First-principles data

monoclinic MnVCo<sub>6</sub>Si<sub>4</sub> [C2/m]
functional: r²SCAN
lowest optical phonon frequency at Γ (imaginary shown as negative): 153.2 cm^-1

TiAl3-type Pd<sub>3</sub>In
functional: HSE06
lowest optical phonon frequency at Γ (imaginary shown as negative): 133.0 cm^-1

NiAs-type titanium monoselenide, -1% biaxial strain in the (11-20) plane
functional: HISS
lowest optical phonon frequency at Γ (imaginary shown as negative): 179.9 cm^-1

orthorhombic FrCs<sub>3</sub>Br<sub>4</sub> [Cmmm], -0.75% biaxial strain in the (010) plane
functional: PBEsol
lowest optical phonon frequency at Γ (imaginary shown as negative): 22.47 cm^-1
direction-averaged optical dielectric constant: 2.703
directionally averaged long-wavelength refractive index: 1.644